DFT results

[GGA-PBEsol] ScGeBiTe4, two-dimensional structure (remark: doubtful): ionization potential = 5.7 eV
[PET-OMat-S (machine-learned potential)] Co2Pt2GeSi3 [Pm]: Voigt–Reuss–Hill shear modulus = 74.38 GPa, VRH-averaged elastic modulus E = 194.9 GPa, Voigt-Reuss-Hill Poisson ratio ν_VRH = 0.310, speed of sound (longitudinal, polycrystalline) = 5.211 km/s, transverse elastic wave velocity in the polycrystal = 2.732 km/s, Debye characteristic temperature from elastic data = 378.8 K